Simulation summary

At the LAK on r²SCAN geometries level, an O atom (neighbours In at 2.07 Å (which has 6 O), In at 2.16 Å (4 O), In at 2.28 Å (6 O), In at 2.51 Å (6 O); 3.25 Å from the defect) at an O vacancy (charge +1; the missing O was bonded to 2 In and 1 Ga; nearest metals In at 1.9 Å, In at 2.0 Å, Ga at 2.8 Å, In at 3.2 Å and In at 4.0 Å) in a-InGaZnO (In:Ga:Zn = 4:1:1) (remark: not checked against measurements; a learned potential made the glass; it may ionize in a larger cell; this form is never the stable one in HSE06) shows a ¹⁷O Fermi contact term of -37.3 MHz, a smallest-magnitude principal component of the oxygen-17 hyperfine interaction of -29.6 MHz, a principal ¹⁷O hyperfine coupling constant of intermediate magnitude of -29.9 MHz and a largest-magnitude ¹⁷O A-tensor principal component of -52.4 MHz.
At the transition-state theory on rev-vdW-DF2//r²SCAN+rVV10 (no better than guessing on published processes) level, the initial uptake of RuO4 with no inhibitor on uncovered TiN(100) vs. amorphous Si3N4 functionalized with NH2 at 4.3/nm² and NH at 4.3/nm² (precursor at 10 Pa) (remark: this method missed its lab check on sticking probabilities; first steps on ideal surfaces, not a film's selectivity; one patch of a glass that a learned potential made; the slab has a lower form; this approach missed its lab check on selectivity; uptake on TiN(100) may be too high) shows a log10 of the uptake rate on TiN(100) over that on Si3N4 at 150 °C of 9.5 and a log10 of the uptake rate on TiN(100) over that on Si3N4 at 250 °C of 9.0.
According to r2SCAN, Ru diffusing by the vacancy mechanism in TaC [Fm-3m] (on C's site, paired with a vacancy of C) has a Bader charge on Ru at the saddle point of -1.11 e, a magnetic moment of Ru at the transition state of 0.0 μ_B, a saddle-point relaxation volume of 16.8 Å³, a shortest Ru-C interatomic distance at the saddle point of 2.03 Å and a shortest Ru-Ta interatomic distance at the saddle point of 2.39 Å.
At the scalar-relativistic ωB97M-V level, a free pair of neutral zinc and tungsten atoms (lowest electronic state found, spin-unrestricted) (remark: unlike r2SCAN's) shows a difference between the numbers of majority- and minority-spin electrons at 1.3 Å of 2.
According to DD-PBE0 on HSE06 geometries, Al on Si's site next to interstitial Cr in diamond cubic Si [Fd-3m] (charge 0, spin 5/2, about C3v symmetry, nucleus: Si with 4 Si at 2.36 Å, 4.53 Å from the atom with the most spin, mean of 3 alike) has a spin density integrated over the atom's Voronoi cell of 0.010 electrons.
At the rev-vdW-DF2//r²SCAN+rVV10 level, the etch step Cl2(g) → Cl (near the surface, with no covalent bond to it) + Cl (on a further Si), with none of the surface's bonds parted (the first reaction of Cl2 near the Si-Si back bond of (*Si)SiCl3; once the site has reacted with 2 Cl2) on Si0.5Ge0.5(100) 2×1 with a single Cl bonded to each dimer atom (1.22 nm² cell) (remark: not checked against measurements; includes the strain of a crowded layer; one random arrangement of the alloy) shows a pre-reaction adsorption energy, negative for a bound state of -0.19 eV and an energy change from the separated reactants to the product of 0.73 eV.
According to LAK on r²SCAN geometries, a Zn atom (bonded to 4 O; 3.85 Å from the defect) at an O vacancy (charge 0; the missing O was bonded to 2 Ga and 2 Zn; nearest metals Ga at 1.4 Å, Ga at 1.6 Å, Zn at 2.1 Å, Zn at 2.5 Å and Zn at 3.3 Å) in a-InGaZnO (In:Ga:Zn = 1:3:6) (remark: such values missed their lab check; a learned potential made the glass) has a ⁶⁷Zn C_Q of 25.1 MHz.
At the r²SCAN with semicore states level, an O atom (bonded to 3 In and 1 Zn at 1.97 to 2.22 Å) in non-crystalline In-Zn oxide of metal composition In:Zn = 1:1 (defect-free, quenched sample 3) (remark: such values missed their lab check; a learned potential made the glass) shows a ¹⁷O C_Q of -1.87 MHz.